Task: estimate the RPBE result for pseudomorphic V/Mg(0001) (remark: the same calculation in r2SCAN+rVV10 missed its lab check on wetting).
Answer: energy per atom to add monolayer 1 from the unstrained bulk metal (negative if it wets) 1.69 eV, energy per atom to add monolayer 2 from the unstrained bulk metal 0.02 eV, energy per atom to add monolayer 3 from the unstrained bulk metal 0.66 eV, change in surface energy from the first monolayer, against the bulk metal 3.00 J/m², binding energy per atom of the first monolayer against free atoms (positive if bound) 3.14 eV and energy per atom to bury the first monolayer under the substrate's top layer -0.41 eV

Task: estimate the rev-vdW-DF2 result for pseudomorphic Mg on monolayer WSe2 (remark: the same calculation in r2SCAN+rVV10 missed its lab check on wetting).
Answer: energy per atom to add monolayer 1 from the unstrained bulk metal (negative if it wets) 0.39 eV, energy per atom to add monolayer 2 from the unstrained bulk metal 0.08 eV, energy per atom to add monolayer 3 from the unstrained bulk metal 0.03 eV, change in surface energy from the first monolayer, against the bulk metal 0.66 J/m² and binding energy per atom of the first monolayer against free atoms (positive if bound) 0.98 eV

Task: estimate the RPBE result for pseudomorphic Co on Pd(100) (remark: the same calculation in r2SCAN+rVV10 missed its lab check on wetting; the program warned about an electronic state; the slab's magnetism may be an artefact).
Answer: energy per atom to add monolayer 1 from the unstrained bulk metal (negative if it wets) 0.51 eV, change in surface energy from the first monolayer, against the bulk metal 1.03 J/m² and binding energy per atom of the first monolayer against free atoms (positive if bound) 3.84 eV

Task: estimate the r2SCAN+rVV10 result for an epitaxial Ti film lattice-matched in plane to the bare TiN(100) substrate (remark: this method missed its lab check on wetting).
Answer: energy per atom to add monolayer 1 from the unstrained bulk metal (negative if it wets) 0.08 eV, energy per atom to add monolayer 2 from the unstrained bulk metal -0.20 eV, energy per atom to add monolayer 3 from the unstrained bulk metal 0.12 eV, change in surface energy from the first monolayer, against the bulk metal 0.15 J/m² and binding energy per atom of the first monolayer against free atoms (positive if bound) 4.79 eV